tetragonal Zn3La2Sc (P4/mmm) by DFT-PBEsol -> E_f -0.29 eV per atom
tetragonal Li4Cu3Au (P4/mmm) by DFT (r2SCAN) -> E_f -0.11 eV per atom